First-principles data

Within PBEsol ΔSCF on r²SCAN+rVV10 geometries, an O atom (bonded to H and C; donating an H bond to O) of intact adsorbed EtCOOH on a-HfO₂ functionalized with OH at 6.7 groups/nm² (surface concentration Γ = 0.84 nm⁻²) (remark: its lab check passed, but had no case like this; one small patch, and a learned potential made the glass) is found to have a BE(O 1s) relative to E_vac of the surface prior to adsorption (single-line experimental calibration) of 538.18 eV and an O 1s binding energy shift relative to the substrate peak of 3.66 eV. An O atom (neighbours Ga at 1.90 Å (which has 3 O), Zn at 1.95 Å (4 O), Zn at 2.02 Å (4 O), Zn at 2.04 Å (4 O); 2.84 Å from the defect) at an O vacancy (charge +1; the missing O was bonded to 1 Ga and 3 Zn; nearest metals Ga at 1.8 Å, Zn at 2.1 Å, Zn at 2.9 Å, Zn at 3.1 Å and Ga at 3.3 Å) in amorphous InGaZnO₄ generated with a cooling rate of 3 K/ps was studied in r2SCAN meta-GGA (remark: a learned potential made the glass; it may ionize in a larger cell; this form is never the stable one in HSE06), where its s-channel spin population in the atom's projector augmented-wave sphere equals 0.007 electrons and its α minus β p-electron population in the atom's PAW sphere equals 0.058 electrons. The reaction O-H* + Ru(tmm)(CO)3 → O-Ru(CO)3(tmm·H)* (Ru(tmm)(CO)3 = tricarbonyl(trimethylenemethane)ruthenium) on amorphous SiO₂ with 4.1 OH per 100 Å² of surface (1.45 nm² surface unit cell) was studied in r²SCAN+rVV10 (remark: this method missed its lab check on barriers; one patch of a glass that a learned potential made; the reference surface relaxed to a lower form; the slab has a lower form), where its ETS − EIS, with the adsorbed state as initial state (IS) equals 1.03 eV and its ETS relative to the separated reactants equals 0.17 eV. the gas-phase dissociative electron attachment e⁻ + Rh(acac)(cod) → Rh(cod) + acac⁻ (acac: acetylacetonato, cod: 1,5-cyclooctadiene) was studied in r²SCAN-D4//ωB97X-D3(BJ) (remark: not checked against measurements), where its thermodynamic energy threshold E_thr at 0 K equals 1.71 eV. Within scalar-relativistic MP2, the K–Au pair (neutral atoms, isolated) (lowest state identified, atoms colliding head-on, vs. initial relative kinetic energy) (remark: not checked against measurements) is found to have a minimum interatomic separation R_min in a collision at 1000 eV of 0.627 Å and a minimum interatomic separation R_min in a collision at 3000 eV of 0.4417 Å. the aqueous cleavage of the Si-N bond of Si(NH2)3-NHBH2 (a cluster model of SiBN) by HF with H3O⁺ (3 further explicit waters, etchant at 1 mol/L, its parts already together, associative path) was studied in ωB97M-V/C-PCM//B3LYP-D4 (remark: this method missed its lab check), where its Gibbs energy change from the isolated reactants to the fourth transition state (silicon–fluorine bond formation) at 25 °C equals -81.4 kJ mol⁻¹, its Gibbs free energy of the fourth intermediate (adduct) relative to the separated reactants at 25 °C equals -176.6 kJ mol⁻¹, its Gibbs energy of the fifth transition state relative to the separated reactants (Si-N breaks and 2 H transfers, 25 °C) equals -46.4 kJ/mol and its Gibbs free energy change from the separated reactants to the product complex at 25 °C equals -176.9 kJ mol⁻¹. Within rev-vdW-DF2, C_Ti in TiSi₂(111) (C54 phase, Si-terminated, site depth 4.7 Å) (cell edges a₀ < b₀ < c₀, C sits off the site in the optimized structure) (remark: this method missed its lab check on pure metals; the clean surface is partly reconstructed; metastable, as a structure with a displaced host atom lies lower) is found to have a reaction energy for C substitution on the Ti site, consuming CH₄(g) and producing 2 H₂(g) and Ti(s) of 6.15 eV. Within ωB97X-D3(BJ), gaseous Mo(SiMe3)F5⁻ (doublet, in loosely held pieces, anion of: pentafluoro(trimethylsilyl)molybdenum) (remark: lacks the spin-orbit correction) is found to have a Mo-Si internuclear distance of 4.709 Å and a shortest molybdenum–fluorine distance of 1.899 Å. the loss of one H atom from adsorbed SiH₂F₂ to the W(110) surface, leaving SiHF₂* and H* was studied in harmonic transition-state theory on RPBE//rev-vdW-DF2 (remark: it probably has a faster way to split), where its log₁₀ of the forward rate constant kf (s⁻¹) at 200 °C equals 11.7, its log₁₀ of the forward rate constant kf (s⁻¹) at 300 °C equals 11.9, its log₁₀ of the forward rate constant kf (s⁻¹) at 400 °C equals 12.1, its log10 kb (s⁻¹ per site, unit coverages) at 300 °C equals 10.9 and its reactive sticking coefficient at 300 °C (log10) equals 0.0. CCCCC(a) → CCCC(a) + C(a) on the ruthenium (0001) surface was studied in r²SCAN+rVV10//rev-vdW-DF2 (remark: not checked against measurements), where its reaction energy at infinite separation of the adsorbed species equals -0.32 eV. gaseous Al(vinyl) (name: vinylaluminium) was studied in ωB97M-V//ωB97X-D3(BJ) (remark: not checked against measurements), where its first vertical ionization energy equals 7.92 eV and its adiabatic IP equals 7.81 eV. gaseous V(O)Me3 (name: trimethyloxovanadium) was studied in ωB97X-D3(BJ), where its V-O internuclear distance equals 1.551 Å, its vanadium–carbon distance (centre to ligand) equals 2.002 Å, its angle between two V–C bonds equals 111 ° and its angle between the V–C and V–O bonds equals 108 °. Within ωB97M-V//ωB97X-D3(BJ), the gas-phase dissociative electron attachment e⁻ + VOF → VO + F⁻ (remark: not checked against measurements) is found to have a thermodynamic energy threshold E_thr at 0 K of 2.45 eV. The reaction [C6H17N2Si]* + MoCp2H2 → H* + [C6H17N2Si]MoH(C5H5)2* (MoCp2H2 = bis(cyclopentadienyl)dihydridomolybdenum) at a full inhibitor layer of bis(dimethylamino)dimethylsilane (bound by SiMe2(NMe2)2 → SiC6H17N2* + ½ H2; 2.0 per nm²) on bare Mo(110) surface (1.54 nm² surface unit cell) was studied in rev-vdW-DF2//r²SCAN+rVV10 (remark: not checked against measurements; a structure isn't fully relaxed; from a constrained structure, not a true saddle; other bonds change too), where its ETS relative to the separated reactants equals 2.45 eV and its ETS − EIS, with the adsorbed state as initial state (IS) equals 3.07 eV. Within DFT (PBEsol), substitutional Fe on the Cu site at the 1/2⟨110⟩ 60° dislocation in copper (Cu) (Fm-3m, No. 225) (1/2⟨110⟩(111) slip system, dislocation line along ⟨110⟩, one defect every 7.6 Å along the dislocation) is found to have a distance between Fe and its closest neighboring atom in the bulk of 2.52 Å, a Löwdin charge of Fe in the bulk of 0.11 e and a Hirshfeld magnetic moment of Fe in the bulk of 2.50 Bohr magnetons. Os on Zr's site in monoclinic ZrO2 (P21/c) (net spin 0 μB at charge -2 and 1 μB at charge -3, in a metastable form at charge -2) was studied in DD-r²SCAN (remark: a lower electronic state was found; one charge is never the lowest (negative U); such values missed their lab check), where its relaxation energy in charge state -2, from the equilibrium geometry of charge state -3 equals 2.10 eV. Within HSE06 + one-dimensional multiphonon theory, the Ge(N) defect in hexagonal gallium nitride (μ_tot(q = +2) = 3 μB, μ_tot(q = +1) = 2 μB, q = +1 in a metastable atomic configuration) (remark: the carrier changes its orbital on the way; such values missed their lab check badly, and real capture can be far faster) is found to have a σp (direct multiphonon, 300 K, q = +1) of 2.4e-18 cm², a σp (direct multiphonon, 150 K, q = +1) of 2.9e-19 cm², a σp (direct multiphonon, 450 K, q = +1) of 7.2e-18 cm², a hole capture coefficient Cp at 300 K by direct multiphonon capture, initial charge state +1 of 2.4e-11 cm³/s and an Ea(σp) near 300 K, q = +1 before capture of 0.07 eV. Within PBE0-D3(BJ), the gas-phase reaction InMe2(NEt2) → InMe2 + NEt2 (remark: not checked against measurements) is found to have a reaction enthalpy for bond cleavage at 298 K of 243.9 kJ mol⁻¹ and an entropy of reaction at 298 K and 1 bar of 189 J/(mol K). The Bi(Si) defect in alpha-silicon nitride (P31c, No. 159) (Wyckoff position 6c, coordinated by 4 N at an average distance of 1.74 Å) was studied in r²SCAN with HSE06 band edges (remark: a further charge may be stable; this method missed its lab check), where its upper limit of the stable charge-state range equals 1 e. the H–W pair (neutral atoms, isolated) (lowest state identified, atoms colliding head-on, vs. initial relative kinetic energy) was studied in scalar-relativistic LDA (remark: not checked against measurements), where its minimum interatomic separation R_min in a collision at 300 eV equals 0.3685 Å, its minimum interatomic separation R_min in a collision at 1000 eV equals 0.2223 Å and its minimum interatomic separation R_min in a collision at 3000 eV equals 0.1287 Å. Within r²SCAN with HSE06 band edges, H on N's site in wurtzite AlN (P63mc) (remark: such peaks were too low in GaN) is found to have a PL peak position for radiative hole capture by the 0 charge state of 1.45 eV. CHCCH(ads) → CHCC(ads) + H(ads) on CoSi₂(110) with mixed Co/Si termination was studied in r²SCAN+rVV10//rev-vdW-DF2 (remark: the same calculation in rev-vdW-DF2 missed its lab check), where its forward barrier Ea,fwd, referenced to the adsorbed reactant equals 0.75 eV. Within HSE06 (partly with r²SCAN force constants) + T-matrix and Boltzmann transport, the Fe(Al) defect in α-alumina (charge state +2, 3 unpaired electrons, free-carrier scattering neglected, defect concentration 1 × 10²⁰ cm⁻³) (remark: the same calculation in r2SCAN missed its lab check on dopants that give free carriers; the defect's scattering is probably a little low; leaves out scattering by the defect's spin or reorientation) is found to have a κL (⊥ c, 300 K) of 31.4 W m⁻¹ K⁻¹ and a lattice thermal conductivity along the c axis at 300 K of 33.0 W m⁻¹ K⁻¹. the reaction cyclo[CH(SiH2)CHCHCHCH]* → (Cp)* + SiH2* on Sc/Si-terminated ScSi(010) (axes c < a < b) was studied in optB88-vdW//rev-vdW-DF2 (remark: the same calculation in rev-vdW-DF2 missed its lab check; the program warned about an electronic state), where its forward barrier Ea,fwd, referenced to the adsorbed reactant equals 0.28 eV. The reaction Ru(PhEt)(Et-chd) → Ru(PhEt)* + Et-chd (Ru(PhEt)(Et-chd) = (1-ethyl-1,4-cyclohexadiene)(ethylbenzene)ruthenium) on amorphous TiO2 with 4.1 OH per nm² (1.46 nm² cell) was studied in rev-vdW-DF2//r²SCAN+rVV10 (remark: r2SCAN+rVV10 missed its lab check on barriers; a higher saddle may lie on the way; a lower path may exist; crowded by its periodic images; its electronic state is in doubt; may be too low, as electrons probably enter the slab's coarsely sampled conduction band; one patch of a glass that a learned potential made), where its ETS − EIS, with the adsorbed state as initial state (IS) equals 1.28 eV. the gas-phase dissociative ionization e⁻ + TaCl5(py) → TaCl5⁺ + pyridine + 2 e⁻ (py: pyridine) was studied in ωB97M-V//ωB97X-D3(BJ) (remark: not checked against measurements), where its thermodynamic energy threshold E_thr at 0 K equals 11.59 eV. Within ωB97M-V//ωB97X-D3(BJ), the gas-phase ion-pair formation e⁻ + Ru(CO)3(OH2) → Ru(CO)3⁻ + H2O⁺ + e⁻ (remark: not checked against measurements) is found to have a thermodynamic energy threshold E_thr at 0 K of 11.81 eV. Within rev-vdW-DF2//r²SCAN+rVV10, the etch step (*Si)3SiH + I(g) → (*Si)3Si• + HI(g) (I• taking H) on Si(111) with a single hydrogen atom chemisorbed on each first-layer silicon atom (1.15 nm² supercell) (remark: r2SCAN+rVV10 missed its lab check on barriers; semilocal DFT tends to lower or remove radicals' barriers; the saddle may be that of another motion) is found to have an E(TS) − E(adsorbed reactants) of 0.43 eV and an overall Ea (max. rise from any state to a later one, incl. desorption) of 0.63 eV. Within r2SCAN meta-GGA, an O atom (neighbours Ga at 1.84 Å (which has 4 O), Ga at 1.87 Å (4 O), Ga at 2.01 Å (5 O)) in glassy Ga₂O₃ (melt-quench model no. 4, without defects) (remark: not checked against measurements; a learned potential made the glass) is found to have an initial-state O 1s binding energy relative to the average for oxygen in the defect-free film of 0.14 eV. Within a collision-limit estimate on r²SCAN-D4//PBE0-D3(BJ), the gas-phase reaction InMe2(NHiPr) → InMe2 + NHiPr (remark: not checked against measurements) is found to have an upper limit of log10 k∞ (k∞ in s⁻¹) at 200 °C of -9.8, an upper limit of log10 k∞ (k∞ in s⁻¹) at 300 °C of -4.5 and an upper limit of log10 k∞ (k∞ in s⁻¹) at 400 °C of -0.9. Zn₇Ru₉Sb₈ (Fm-3m, No. 225) (r2SCAN-relaxed structure) was studied in r²SCAN + SOC + Boltzmann transport with a constant mean free path (remark: not checked against measurements), where its relative resistivity change in a transverse magnetic field (orbital effect, averaged over three axes, B times mean free path of 100 T nm) equals 1.8 %, its relative resistivity change in a transverse magnetic field (orbital effect, averaged over three axes, B times mean free path of 1000 T nm) equals 69 %, its orbital Δρ∥/ρ0 averaged over three axes at Bℓ = 100 T·nm equals 1.3 % and its orbital Δρ∥/ρ0 averaged over three axes at Bℓ = 1000 T·nm equals 33 %. BaRu4Sb12 (Im-3) (r2SCAN structure) was studied in HSE06 + Boltzmann transport with a constant mean free path (remark: the same calculation in r2SCAN missed its lab check; the mean Hall coefficient's sign depends on the scattering that is assumed), where its low-field ordinary Hall constant at 295 K (positive if hole-like) equals 27.5 ×10⁻¹⁰ m³/C.